Crystal  Space group  Case  Theory  Remark  Surface energy [J/m^2]
orthorhombic SSe2Tl2  No. 36  (010)-oriented surface  r²SCAN+rVV10  -  0.25
triclinic Ag2GeHgSTe3  No. 1  (101)-oriented surface  r²SCAN  may be polar  0.29
monoclinic Nb4Ru  No. 12  (110)-oriented surface  r²SCAN  -  2.69
tetragonal Al5Co2Ta  No. 139  (001)-oriented surface, spin-restricted  r²SCAN  -  2.17
tetragonal BaO4Ru  No. 88  (112)-oriented surface  r²SCAN  -  0.46
hexagonal NSc2Zn  No. 194  (0001)-oriented surface  r²SCAN  -  1.43
orthorhombic CaGe2Pd  No. 63  (111)-oriented surface  r²SCAN  -  0.83
MnPd12Bi3  Im-3m  (100) surface  r²SCAN  -  1.35
rhombohedral Cu3Mg2O6Sb  No. 167  (10-10)-oriented surface  r²SCAN  -  1.22
orthorhombic calcium scandate (CaSc2O4)  No. 64  (201)-oriented surface  r²SCAN  -  0.98
monoclinic Be2Se3Zn  No. 9  (101)-oriented surface  r²SCAN  -  0.49
tetragonal Cu2Ge2Y  No. 139  (104)-oriented surface  GGA-PBEsol  -  1.24
orthorhombic AsMnNi  No. 62  (112)-oriented surface  r²SCAN  -  1.01
trigonal Bi2Mg4O9  No. 165  (10-13)-oriented surface  r²SCAN  -  1.40
orthorhombic Cd2STe2Zn  No. 36  (310)-oriented surface  r²SCAN+rVV10  -  0.40
monoclinic As2Pt2Sr  No. 14  (010)-oriented surface  r²SCAN+rVV10  -  0.91
orthorhombic Ag10Al2Ca  No. 71  (100)-oriented surface  r²SCAN  -  0.97
tetragonal lithium tellurate (Li2TeO4)  No. 91  (100)-oriented surface  r²SCAN  -  0.56
MgZn4O5  Cmc21  (010) surface  r²SCAN  -  1.18
orthorhombic silver sulfide (Ag2S)  No. 19  (102)-oriented surface  r²SCAN  -  0.38
orthorhombic IrNiZr  No. 74  (001)-oriented surface, spin-restricted  r²SCAN  -  2.23
Ba2TmNbO6  Fm-3m  (311) surface  r²SCAN  -  1.36
tetragonal Cd4S2SeTe  No. 121  (103)-oriented surface  r²SCAN  -  0.50
orthorhombic S2Ta3  No. 39  (010)-oriented surface  r²SCAN  -  0.22